rigid-ion Morse (force field) predicts that MgZnO2 (P3m1) (P3m1 order with 33% unlike pairs) has an atomic volume of 12 Å^3/atom.

PET-OMAD-S (machine-learned potential) gives HgCdS2 (P4/mmm) an atomic volume of 20 Å^3/atom.